Simulation summary

Crystal	Space group	System	Method	Remark	m$_e$* [mₑ]	expt.
Cd$_3$Bi$_2$S$_2$Cl$_8$	C2/m	-	LDA	-	0.69	-
GeSc$_4$Te$_7$	P$\bar{3}$m1	-	PBEsol	-	0.58	-
CaCN2	R-3m	+1.2% uniaxial strain along [11-20]	PBE	-	0.62	-
scandium orthoniobate	Cmmm	-	PBEsol	-	0.82	-
InAl$_5$As$_6$	Pmm2	-	vdW-DF-C09	doubtful	0.36	-
ordered GaP$_{0.5}$As$_{0.5}$	P3m1	+1.6% uniaxial strain along [0001]	LDA	-	0.17	-
InScO$_3$	R3c	at 15 GPa	LDA	-	0.42	-
SrAl$_2$ZrO$_6$	R32	at 16 GPa	PBEsol	doubtful	1.38	-
ordered In$_{0.5}$Al$_{0.5}$Sb	P3m1	-1% uniaxial strain along [11-20]	GLLB-SC	-	0.06	-
ordered Ge$_{1.5}$Si$_{1.5}$N$_4$	Pm	+0.8% biaxial strain in the (010) plane	LDA	-	0.43	-
Ga$_2$AlP$_3$	P3m1	-	LDA	-	0.36	-
Hf$_2$ZrTiS$_8$	P2/m	-	PBE+D3(BJ)	doubtful	0.64	-
cubic perovskite cesium tin tribromide	-	-	LDA (VWN)	-	0.13	-
LiInO2	I41/amd	-1.5% biaxial strain in the (001) plane	PBEsol	-	0.28	-
Sr2HfTiO6	P4mm	-	PBE+rVV10L	doubtful	0.67	-
GeTiO$_4$	P312	-	r2SCAN	-	1.92	-
Ta3NbO10	Pm	+1.2% biaxial strain in the (001) plane	PBE	-	0.70	-
monoclinic hafnium dioxide	P2$_1$/c	-1.5% biaxial strain in the (001) plane	PBEsol	-	1.25	-
GaB$_3$N$_2$P$_2$	P$\bar{6}$m2	-	vdW-DF-cx	-	0.36	-
BeCd$_2$HgTe$_4$	Pm	-	PBE	-	0.06	-
ordered ZrS$_{1.5}$Se$_{0.5}$	P3m1	-	PBE	-	0.56	-
TiO2(B)	C2/m	+2.4% biaxial strain in the (001) plane, other dimensions held	PBEsol	-	2.39	unstrained TiO2 (anatase, I41/amd): electron mass = 1 m_e (single crystal)
cubic K2SnBr6	Fm-3m	on the lattice of K2SeBr6	PBEsol	-	0.25	-
W2MoSe6	-	sheet	GLLB-SC	-	0.46	-